Calculations on the gas-phase dissociation MoCp(CO) → Mo(CO) + Cp with PBE0-D3(BJ)//ωB97X-D3(BJ) (remark: not checked against measurements; a ground state's spin is unsure) yield a dissociation energy at 0 K of 3.98 eV. Calculations on the gas-phase dissociation MoF2Cl4 → MoFCl4 + F with r2SCAN-D4//ωB97X-D3(BJ) (remark: not checked against measurements) yield a dissociation energy at 0 K of 3.35 eV. Calculations on the reaction Mn(CO)(g) → Mn(g) + CO(g) with r2SCAN-D4//ωB97X-D3(BJ) (remark: not checked against measurements) yield a dissociation energy at 0 K of 0.00 eV. With B2GP-PLYP-D3(BJ)//ωB97X-D3(BJ), we obtain for the gas-phase dissociation TiCl(OEt) → TiCl + OEt (remark: not checked against measurements; a structure keeps a stray imaginary mode) a dissociation energy at 0 K of 4.95 eV. Calculations on the gas-phase dissociation GaF3(SMe2) → GaF2(SMe2) + F with PBE0-D3(BJ)//ωB97X-D3(BJ) (remark: not checked against measurements) yield a dissociation energy at 0 K of 5.35 eV. Calculations on the gas-phase dissociation BH2Ph → BHPh + H with r2SCAN-D4//ωB97X-D3(BJ) (remark: not checked against measurements) yield a dissociation energy at 0 K of 4.29 eV. With r2SCAN-D4//ωB97X-D3(BJ), we obtain for the vapor-phase elimination of atomic Br from MoCl$_{2}$Br$_{2}$ to give MoCl$_{2}$Br (remark: not checked against measurements) a dissociation energy at 0 K of 3.10 eV. Calculations on the gas-phase dissociation RuMe4 → RuMe3 + CH3 with r2SCAN-D4//ωB97X-D3(BJ) (remark: not checked against measurements) yield a dissociation energy at 0 K of 2.61 eV.